Calculated properties

Q: What does DFT (r2SCAN) give for Pt<sub>2</sub>FeAl (P4/mmm)?
A: The E<sub>f</sub> is -0.7 eV per atom.

Q: What does PET-MAD, by classical dynamics give for RuOsSi<sub>2</sub> (Fm-3m) (temperature: 1600)?
A: The mean linear thermal expansion coefficient from 300 to 1600 K by molecular dynamics with a universal interatomic potential is 11.8 ppm/K.

Q: What does the study of a defect (r2SCAN, against HSE06's band edges) give for Li on Be's site in Be2SiC2 (P42/nmc)?
A: The ΔE<sub>f</sub> of the defect at midgap under optimal growth conditions for its formation is 1.16 eV.

Q: What does hybrid DFT (HSE06) give for H<sub>6</sub>SiC<sub>2</sub>P<sub>2</sub>O<sub>6</sub> (P6<sub>3</sub>)?
A: The calculated E<sub>g</sub>^dir is 6.92 eV.

Q: What does G0W0 with the Bethe-Salpeter equation (from r2SCAN) give for MgO (Fm-3m)?
A: The calculated optical band gap (G0W0-BSE) is 7.65 eV, the lowest direct exciton energy (G0W0+BSE) is 7.65 eV and the calculated exciton binding energy included in the optical gap is 0.46 eV.
In the lab, it shows a band gap of 7.83 eV.

Q: What does DFT (r2SCAN) give for orthorhombic NdCoO3 (Pnma)?
A: The E<sub>f</sub> is -2.5 eV per atom.

Task: estimate the DFT (r2SCAN) result for the (051) facet of CuZn<sub>2</sub>O<sub>3</sub> (Imm2) (remark: may be polar).
Answer: surface energy σ 1.2 J m⁻²

Q: What does DFT (r2SCAN) give for Ca<sub>4</sub>TiGe<sub>3</sub>O<sub>12</sub> (R-3)?
A: The mean atomic volume is 12 Å^3/atom.

Task: estimate the hybrid DFT (HSE06) result for La<sub>3</sub>AsS<sub>3</sub> (P2<sub>1</sub>3).
Answer: calculated E<sub>gap</sub> 1.7 eV

Task: estimate the DFT (r2SCAN) result for open-framework Si (Si24) (Cmcm).
Answer: net magnetic moment μ 0.0 μB/atom

Q: What does DFT (r2SCAN) give for Y<sub>4</sub>Pt<sub>7</sub>Ga<sub>6</sub> (Im-3m)?
A: The mean atomic volume is 18 Å^3/atom.

Q: What does hybrid DFT (HSE06) give for CsTh<sub>2</sub>I<sub>5</sub> (P1)?
A: The calculated E<sub>gap</sub> is 0.0 eV.

Q: What does hybrid DFT (HSE06) give for NaBC (P-6m2)?
A: The calculated E<sub>gap</sub> is 1.1 eV.

Q: What does DFT (r2SCAN) give for Al<sub>2</sub>Te<sub>3</sub> (P6<sub>1</sub>)?
A: The E<sub>f</sub> is -0.5 eV per atom.
In the lab, Al2Te3 (phase not stated) shows a formation enthalpy of -319 kJ/mol.

Q: What does r2SCAN+D4 give for ErCl<sub>2</sub> (P6<sub>3</sub>/mmc) (remark: 4f levels left out)?
A: The calculated E<sub>gap</sub> is 0.9 eV.

Q: What does DFT (r2SCAN) give for TiRe<sub>3</sub>N<sub>2</sub> (P6<sub>3</sub>/mmc)?
A: The mass density is 15.53 g cm⁻³, the energy relative to the most stable decomposition products is 58 meV per atom, the cohesive energy (E<sub>coh</sub>) is 6.81 eV per atom and the D(E<sub>F</sub>) is 0.27 per eV per atom.